Calculated properties

At the DFT-r2SCAN level, NbP [P-6m2] shows a lattice vibrational free energy at 50 K of 50 meV atom⁻¹, a lattice vibrational free energy at 100 K of 49 meV atom⁻¹, a lattice vibrational free energy at 200 K of 40 meV atom⁻¹, a lattice vibrational free energy at 298 K of 22 meV atom⁻¹, a lattice vibrational free energy at 600 K of -74 meV atom⁻¹ and a lattice vibrational free energy at 1000 K of -258 meV atom⁻¹.

According to DFT-r2SCAN, β-Ca$_3$Al$_2$N$_4$ has a lattice vibrational free energy at 50 K of 71 meV atom⁻¹, a lattice vibrational free energy at 100 K of 70 meV atom⁻¹, a lattice vibrational free energy at 200 K of 63 meV atom⁻¹, a lattice vibrational free energy at 298 K of 48 meV atom⁻¹, a lattice vibrational free energy at 600 K of -30 meV atom⁻¹ and a lattice vibrational free energy at 1000 K of -189 meV atom⁻¹.